Formula & Symmetry & System & Functional & Result \\
\hline
Ag2.667Cu0.333PSe4 & Pmn2_1 & statistically disordered mixed crystal & HSE06 & conduction band edge near k = (0, 0, 0.37) relative to the VBM 1.87 eV \\
GaP0.756Sb0.244 & F-43m & statistically disordered mixed crystal & HSE06 & L-valley energy gap measured from the VBM 1.87 eV; conduction band edge near k = (0.35, 0.35, 0.35) relative to the VBM 2.03 eV \\
SrMo0.9W0.1O4 & I4_1/a & statistically disordered mixed crystal & HSE06 & conduction band edge near k = (0.36, 0.54, 0) relative to the VBM 5.56 eV \\
Pb0.143Ge0.857Te & R3m & statistically disordered mixed crystal & HSE06 & conduction band edge near k = (0.37, 0, 0.44) relative to the VBM 1.10 eV; energy gap to the conduction band edge at the zone-boundary point k = (0, 0, 1.5) 1.21 eV \\